DFT results

compound & space group & case & theory & remark & surface formation energy [J/m2] & measured \\
\hline
tetragonal intermetallic FeGa$_{3}$(100) slab & P4$_{2}$/mnm, #136 & 12.4 Å film & PET-OMat-S+D3(BJ) (machine-learned potential) & - & 1.96 & - \\
HfSiC2 & P63mc & (11-20) surface, 5.0 Å film & PET-OMat-S (machine-learned potential) & - & 1.60 & - \\
bcc Fe & Im-3m & (001) surface, 5.7 Å film & r2SCAN & doubtful: it includes the strain energy of another functional's geometry & 2.42 & Fe (Im-3m): mean surface energy 2 J/m² (rounded value) \\
CuAl2-type CrSb$_{2}$(101) slab & - & 10.6 Å film & PBEsol & - & 0.81 & - \\
trigonal Zn$_{3}$S$_{2}$Se(11$\bar{2}$0) slab & P3m1, #156 & 5.8 Å film & PBEsol & - & 0.51 & - \\
rutile HfO2 & P42/mnm & (110) surface, 3.5 Å film & r2SCAN & - & 2.28 & - \\
orthorhombic intermetallic VW$_{3}$(010) slab & Cmmm, #65 & 6.7 Å film & PBEsol & - & 3.56 & - \\
orthorhombic tungsten molybdenum oxide (WMoO$_{5}$) & Amm2, #38 & (010) face, 7.5 Å film & vdW-DF2 & doubtful: it includes the strain energy of another functional's geometry & 0.74 & - \\
D022 TaAl$_{3}$(100) slab & - & 7.7 Å film & EAM (force field) & - & 1.04 & - \\
orthorhombic intermetallic TaNi$_{3}$(100) slab & Pmmn, #59 & 4.2 Å film & PBE & - & 2.18 & - \\
ferroelectric NaNO$_{2}$(010) slab & - & 13.7 Å film & PBEsol & doubtful: it includes the strain energy of another functional's geometry & 0.33 & - \\
monoclinic intermetallic PtCu$_{2}$Al$_{2}$(001) slab & C2/m, #12 & 17.8 Å film & EAM (force field) & - & 1.70 & - \\
gallium phosphide (GaP) & - & (110) face, 11.7 Å film & PBE+D3 & doubtful: it includes the strain energy of another functional's geometry & 0.99 & surface energy 1.5 J/m² (single crystal, (110) face, indentation bend fracture) \\
rhombohedral ordered Cd$_{0.5}$Zn$_{0.5}$Te(11$\bar{2}$0) slab & R3m, #160 & 9.0 Å film & PBEsol+D3(BJ) & doubtful: it includes the strain energy of another functional's geometry & 0.47 & - \\
chalcopyrite CuGaS2 & I-42d & (110) surface, 7.6 Å film & revPBE+U & doubtful: it includes the strain energy of another functional's geometry & 0.32 & - \\
hexagonal intermetallic Mg$_{10}$CdPb(10$\bar{1}$0) slab & P$\bar{6}$2m, #189 & 9.5 Å film & LDA & doubtful: it includes the strain energy of another functional's geometry & 0.85 & - \\
Al2InGaTe3Se & Immm & (010) surface, 11.7 Å film & r2SCAN & - & 0.23 & - \\
cubic intermetallic AgCd(110) slab & Pm$\bar{3}$m, #221 & 9.4 Å film & PBEsol & - & 0.85 & - \\
Li2MnCoAs2 & P-4m2 & (001) surface, 18.7 Å film & PBE & doubtful & 0.33 & - \\
ferroelectric LiTaO$_{3}$(11$\bar{2}$0) slab & R3c, #161 & 10.3 Å film & SevenNet-0+D3(BJ) (machine-learned potential) & - & 1.53 & - \\
δ-TiH$_{2}$(110) slab & - & 7.7 Å film & r2SCAN & - & 1.70 & - \\
monoclinic ordered In$_{0.75}$Al$_{0.25}$P$_{0.5}$As$_{0.5}$(010) slab & Cm, #8 & 8.3 Å film & PBEsol & - & 0.64 & - \\
alpha-MnTe(11$\bar{2}$0) slab & - & 6.3 Å film & SevenNet-l3i5 (machine-learned potential) & not the ground state & 0.52 & - \\
half-Heusler TiPtGe(110) slab & - & 8.3 Å film & LDA & - & 2.28 & - \\
monoclinic Te$_{2}$GeO$_{6}$(010) slab & P2$_{1}$/c, #14 & 10.3 Å film & PBEsol & - & 0.78 & - \\
tetragonal LuNi$_{2}$B$_{2}$C(100) slab & I4/mmm, #139 & 8.7 Å film & r2SCAN & doubtful: it includes the strain energy of another functional's geometry & 2.50 & - \\
cubic intermetallic Li$_{2}$AgAl(110) slab & F$\bar{4}$3m, #216 & 6.6 Å film & PBE & doubtful: it includes the strain energy of another functional's geometry & 0.91 & - \\
ScIn3C3 & P-6m2 & (11-20) surface, 5.7 Å film & r2SCAN & - & 1.11 & - \\
monoclinic sodium yttrium scandium sulfide (NaY$_{2}$ScS$_{4}$) & C2/m, #12 & (010) face, 7.7 Å film & PBE & - & 0.92 & - \\
orthorhombic platinum nickel germanide (PtNiGe$_{2}$) & Pmn2$_{1}$, #31 & (100) face, 7.2 Å film & PBEsol & - & 1.52 & - \\
orthorhombic scandium vanadium silicide (ScVSi$_{4}$) & F222, #22 & (110) face, 8.4 Å film & PBE & - & 1.78 & - \\
titanium nitride (TiN) & - & (110) face, 9.0 Å film & PBE & - & 2.58 & - \\